| Compound | Space group | Case | Theory | Density of states within about 0.2 eV of the Fermi energy [states/eV per atom] |
|---|---|---|---|---|
| SnWSeTe3 | P3m1 | at 2 GPa | rev-vdW-DF2 | 0.395 |